First-principles data

Q: What does transition-state theory on PBEsol with r2SCAN+rVV10's prefactor give for a single Sn adatom at an A step (with a square microfacet) of Ag(111) (remark: the same calculation in r2SCAN+rVV10 missed its lab check on barriers; the prefactor is assumed, and may be tenfold off; only a scale, as the barrier is under 3 kT)?
A: The rate per path of descending the step by exchange (25 °C) is 1.5e+11 s⁻¹, the rate per path of descending the step by exchange (100 °C) is 2.4e+11 s⁻¹, the rate per path of descending the step by exchange (250 °C) is 4e+11 s⁻¹ and the rate per path of descending the step by exchange (400 °C) is 5.3e+11 s⁻¹.

Task: estimate the transition-state theory on PBEsol result for a single Zr adatom at a type-A step edge (square microfacet) of Pd(111) (remark: the same calculation in r2SCAN+rVV10 missed its lab check on barriers; the adatom is metastable, as it's lower once it enters or rearranges the surface; the prefactor is assumed, and may be tenfold off).
Answer: rate per path of descending the step by exchange (25 °C) 1.6e+08 s⁻¹, rate per path of descending the step by exchange (100 °C) 1.2e+09 s⁻¹, rate per path of descending the step by exchange (250 °C) 1.1e+10 s⁻¹ and rate per path of descending the step by exchange (400 °C) 3.9e+10 s⁻¹

Task: estimate the transition-state theory on r2SCAN+rVV10 with PBEsol's prefactor result for Al/Rh(111) (single adatom, B step, triangular microfacet) (remark: this method missed its lab check on barriers; the slab's magnetism may be an artefact; the prefactor is assumed, and may be tenfold off).
Answer: rate per path of descending the step by exchange (25 °C) 1e+07 s⁻¹, rate per path of descending the step by exchange (100 °C) 1.4e+08 s⁻¹, rate per path of descending the step by exchange (250 °C) 2.6e+09 s⁻¹ and rate per path of descending the step by exchange (400 °C) 1.3e+10 s⁻¹

Q: What does transition-state theory on RPBE with PBEsol's prefactor give for an isolated Nb adatom at a close-packed step of the Nb(110) surface (remark: the same calculation in r2SCAN+rVV10 missed its lab check on barriers; the slab's magnetism may be an artefact; the prefactor is assumed, and may be tenfold off)?
A: The rate per path of descending the step by exchange (25 °C) is 1.2e+07 s⁻¹, the rate per path of descending the step by exchange (100 °C) is 1.2e+08 s⁻¹, the rate per path of descending the step by exchange (250 °C) is 1.8e+09 s⁻¹ and the rate per path of descending the step by exchange (400 °C) is 8e+09 s⁻¹.

Q: What does transition-state theory on r2SCAN+rVV10 give for a single Cu adatom at a type-A step edge (square microfacet) of Au(111) (remark: this method missed its lab check on barriers; the prefactor is assumed, and may be tenfold off)?
A: The rate per path of descending the step by exchange (25 °C) is 1.3e+10 s⁻¹ and the rate per path of descending the step by exchange (100 °C) is 3.7e+10 s⁻¹.